## Y4Fe13B4 (No. 65)
DFT (PBE) results
formation enthalpy: -0.01 eV per atom